Task: estimate the MS-PBEl result for BAl4PSb4 (R3m).
Answer: volume 25.7 Å³/atom